At the MACE-MPA-0 (machine-learned potential) level, a neutral Ba vacancy in BaSrNCl in R3m (28-atom cell, from the pure elements) shows an E$_f$ of 1.79 eV.
According to optB86b-vdW, a neutral hafnium vacancy defect (next to 3 C and 1 N) in Hf$_2$CN in #160 (28-atom cell, from the pure elements) (remark: doubtful: it includes the strain energy of another functional's geometry) has an E$_f$ of 5.75 eV.
At the PET-OMat-S (machine-learned potential) level, a neutral silicon interstitial in NiCo$_2$Hf$_3$Si$_3$ in #156 (36-atom cell, from the pure elements) shows an E$_f$ of -1.52 eV.
At the HSE06+D3(BJ) level, neutral selenium on the tin site (next to 6 S) in Sn$_2$Hf$_2$S$_7$Se in #6 (24-atom cell, from the pure elements) (remark: doubtful: it includes the strain energy of another functional's geometry) shows an E$_f$ of 2.57 eV.
According to r2SCAN meta-GGA, a neutral Ti vacancy in Ta2TiC2Si in I4mm (30-atom cell, from the pure elements) has an E$_f$ of 6.46 eV.
According to BLYP+D3, a neutral tellurium vacancy defect in BiCsSTe in #160 (28-atom cell, from the pure elements) (remark: doubtful: it includes the strain energy of another functional's geometry) has an E$_f$ of 2.17 eV.
According to HSE06 hybrid DFT, a neutral Na vacancy (site 1 of 2) in RbK3Na2As2 in P3m1 (32-atom cell, from the pure elements) (remark: doubtful: it includes the strain energy of another functional's geometry) has an E$_f$ of 1.37 eV.
According to HSE06 hybrid DFT, a neutral Ti-on-Mo antisite (next to 6 Mo and 2 Ti) in TiMo3 in Cmmm (36-atom cell, Mo-rich) (remark: doubtful: it includes the strain energy of another functional's geometry) has an E$_f$ of 0.06 eV.